Computed values

The (100) surface of Sc2FeAl4Ge2 (I4/mmm) (4.0 Å film) was studied in EV93, where its magnetic moment per atom equals 0.27 Bohr magnetons per atom.
Within r²SCAN, Co2Ni3Cu (P-3m1) is found to have a magnetic moment per atom of 0.95 Bohr magnetons per atom.
Within HSE12s, a slab cut parallel to the (001) plane of Ti2Co (roughly 10 Å in thickness, a {100} face of the cubic parent, outermost titanium substituted with niobium) is found to have a magnetic moment per atom of 0.92 Bohr magnetons per atom.
Within HSE06, the (1 1 1) surface plane of MnSb2 (Pa-3) (7.5 Å thick layer) is found to have a magnetic moment per atom of 1.13 Bohr magnetons per atom.
A (110) film of Fe5CoNi4 (about 8 Å thick ({310} on the underlying tetragonal axes), with Mn for the outermost Fe) was studied in r²SCAN, where its magnetic moment per atom equals 2.09 Bohr magnetons per atom.
Within PBEsol, a slab cut parallel to the (110) plane of CeAl (approx. thickness 9 Å, Y instead of the outermost Ce) is found to have a magnetic moment per atom of 0.29 Bohr magnetons per atom.
Within HSE06, the (0 0 1) surface plane of CoCr2Se4 (C2/m) (10.9 Å thick layer) (remark: doubtful: the cells may differ in a second way, such as a distortion that only some of them made, so their differences needn't come from the stated change) is found to have a magnetic moment per atom of 1.00 Bohr magnetons per atom.
Within HISS, Fe2PtPdNi2 (P4/mmm) is found to have a magnetic moment per atom of 1.50 Bohr magnetons per atom.
TiTaO4 (P2/c) was studied in v2-sregTM, where its magnetic moment per atom equals 0.17 Bohr magnetons per atom.
Within HSE06, the (11-20) surface plane of Mn2ZnC (R3m) (8.4 Å thick layer) is found to have a magnetic moment per atom of 1.46 Bohr magnetons per atom.
The (0 0 1) surface plane of In2VO5 (Cmcm) (10.3 Å thick layer) was studied in HSE06, where its magnetic moment per atom equals 0.12 Bohr magnetons per atom.
Within PBEsol, Ce2YCd9 (Immm) is found to have a magnetic moment per atom of 0.15 Bohr magnetons per atom.
Within HSE06, the (1 0 0) surface plane of GdPt2Ge2 (P4/nmm) (8.5 Å thick layer) is found to have a magnetic moment per atom of 1.41 Bohr magnetons per atom.
The (10-11) surface of Fe4Ni (R-3m) (8.4 Å film) was studied in r²SCAN, where its magnetic moment per atom equals 2.46 Bohr magnetons per atom.
Within r²SCAN, the (10-10) surface plane of Y6FeSn2 (P-62m) (7.0 Å thick layer) is found to have a magnetic moment per atom of 0.02 Bohr magnetons per atom.
Within r²SCAN, a slab cut parallel to the (001) plane of Cr3Co (~8 Å slab cut parallel to the {110} planes of the cubic parent structure) (remark: doubtful) is found to have a magnetic moment per atom of 0.86 Bohr magnetons per atom.